Simulation summary

monoclinic HfO2 [P21/c], Sn on Hf's site next to a vacancy of O, on the O site with 3 Hf neighbours at a mean 2.08 Å, net spin 0 μB at charge 0 and 1 μB at charge -1 by HISS (remark: the host also self-traps holes; such values missed their lab check) => vertical emission energy for recombination of a valence band hole with the defect in charge state -1 4.30 eV, E_opt (vertical), hole photoionization to the valence band from charge 0 6.53 eV
4H-silicon carbide, silicon-site rhodium, Si_h site, net magnetic moment 0 μB when the charge is +1 and 1 μB when it is 0 by HSE06 hybrid DFT (remark: such energies were too low in their lab check) => vertical transition energy for radiative electron capture, initial charge state +1 1.24 eV, E_abs for electron photoemission to the conduction band from q = 0 (vertical) 1.89 eV, vertical emission energy for recombination of a valence band hole with the defect in charge state 0 1.25 eV, E_opt (vertical), hole photoionization to the valence band from charge +1 1.90 eV
β-gallium(III) oxide [C2/m], gallium-site mercury, Ga site type: 6 × O at mean 2.00 Å, spin polarization 1 μB at q = 0 and 0 μB at q = -1 by HISS (remark: such values missed their lab check) => vertical transition energy for radiative electron capture, initial charge state 0 2.10 eV, E_abs for electron photoemission to the conduction band from q = -1 (vertical) 4.38 eV
alpha-quartz silicon dioxide, silicon-site iron, total spin moment of 3 μB in the +1 charge state and 4 μB in the 0 charge state by r2SCAN meta-GGA (remark: such energies were too low in their lab check) => vertical transition energy for radiative electron capture, initial charge state +1 5.16 eV, E_opt (vertical), hole photoionization to the valence band from charge +1 1.44 eV
silicon (Si), substitutional cobalt dopant, total spin moment of 1 μB in the 0 charge state and 2 μB in the -1 charge state by DD-r2SCAN (remark: may be a broken-symmetry spin state; such values missed their lab check) => vertical transition energy for radiative electron capture, initial charge state 0 0.45 eV, E_abs for electron photoemission to the conduction band from q = -1 (vertical) 0.69 eV, vertical emission energy for recombination of a valence band hole with the defect in charge state -1 0.46 eV, E_opt (vertical), hole photoionization to the valence band from charge 0 0.70 eV
zincblende Si0.5Ge0.5, defect pair of a hydrogen interstitial defect and silicon-site antimony, atomically ordered alloy, net magnetization 0 μB/cell (q = +2), 1 μB/cell (q = +1), metastable structure at q = +1 by r2SCAN meta-GGA (remark: one charge is never the lowest (negative U); the pair isn't bound at some charges; such energies were too low in their lab check) => vertical transition energy for radiative electron capture, initial charge state +2 0.42 eV, E_abs for electron photoemission to the conduction band from q = +1 (vertical) 0.54 eV, vertical emission energy for recombination of a valence band hole with the defect in charge state +1 0.24 eV, E_opt (vertical), hole photoionization to the valence band from charge +2 0.36 eV
ordered Hf0.5Zr0.5O2 [Pc], zirconium-site vacancy, total spin moment of 1 μB in the -1 charge state and 0 μB in the -2 charge state by HSE06 hybrid DFT (remark: such energies were too low in their lab check) => vertical transition energy for radiative electron capture, initial charge state -1 2.16 eV, E_abs for electron photoemission to the conduction band from q = -2 (vertical) 5.24 eV
beta-silicon nitride, nitrogen-site phosphorus, N site type: 3 × Si at mean 1.73 Å, spin polarization 1 μB at q = +1 and 0 μB at q = 0, metastable minimum used for q = 0 by r2SCAN meta-GGA (remark: one charge is never the lowest (negative U); such energies were too low in their lab check) => vertical transition energy for radiative electron capture, initial charge state +1 2.76 eV, E_abs for electron photoemission to the conduction band from q = 0 (vertical) 4.24 eV, vertical emission energy for recombination of a valence band hole with the defect in charge state 0 0.75 eV, E_opt (vertical), hole photoionization to the valence band from charge +1 2.23 eV